GGA-PBEsol run on niobium subcarbide (Nb2C) (Pnma, No. 62), (100) facet, 16.3 Å film finished: E_surf = 3.4 J m⁻²
rSCAN run on AlGa3N2P2 (Pm, No. 6), point defect As_P (next to 4 Ga), 1 in 8 finished: calculated highest occupied to lowest unoccupied eigenvalue gap = 0.041 eV
GGA-PBE run on PtCu4, (001) film, about 13 Å thick ({110} on the underlying cubic axes) finished: lattice parameter a = 2.704 Å, b-axis lattice constant = 3.604 Å, average nearest-neighbor distance ⟨dNN⟩ = 2.543 Å, thickness excluding van der Waals radii = 11.74 Å
r2SCAN+D3(BJ) run on Sn3SSe5 (Cm) finished: average spacing between adjacent layers = 6.189 Å
r²SCAN run on Y2Sc5N7 (R-3m, No. 166) finished: calculated widest DOS gap near the Fermi level EF = 0.356 eV, calculated highest occupied to lowest unoccupied eigenvalue gap = 0.356 eV
GFN1-xTB (tight binding) run on SiGe3 (P-4m2, No. 115) finished: atomic volume = 24 A^3/atom
r²SCAN run on PtTe (R-3m, No. 166), nanosheet, 2 layers finished: electronic density of states near the Fermi level (within about 0.2 eV) = 0.443 states/eV per atom
PET-OMAD-S (machine-learned potential) run on Hf2CN (R-3m, No. 166), point defect V_Hf× (next to 6 C), 32-atom cell, from the pure elements finished: formation enthalpy = 7.6 eV
GGA-PBEsol run on TiWN (P3m1, No. 156), point defect V_Ti×, 27-atom cell finished: mean outward displacement of first-shell atoms from the defect site = 0.015 Å, max. displacement of host atoms = 0.049 Å
PET-MAD-S 1.6 (machine-learned potential) run on NaAlGe (P4/nmm, No. 129), point defect Bi_Ge, 1 in 8 finished: substitutional energy = 0.4 eV
PET-OMAD-S (machine-learned potential) run on CuPt-type Ga2AsSb, point defect Ge_As, 1 in 7 finished: substitutional energy = 0.7 eV
GGA-PBE run on LiBeAs (P4/nmm, No. 129), (100) facet, 11.3 Å film finished: electron affinity = 3.0 eV
GGA-PBE run on Al2NP (P3m1, No. 156), (11-20) facet, 7.0 Å film finished: E_surf = 0.3 J m⁻²
revTPSS run on C40 niobium disilicide (P6222, No. 180) (remark: doubtful: it includes the strain energy of another functional's geometry) finished: heat of formation = -0.7 eV per atom; vs experiment: formation enthalpy = -138.2 kJ/mol
GGA-PBE run on ZnAl (R-3m, No. 166) finished: atomic volume = 16 A^3/atom
r²SCAN run on Ta3CN2 (Cm, No. 8), (010) facet, 5.9 Å film finished: E_surf = 3.1 J m⁻²